Computed values

With HSE06, we obtain for Sc4SiN3 (space group P63/mmc) a formation energy of -1.70 eV/atom.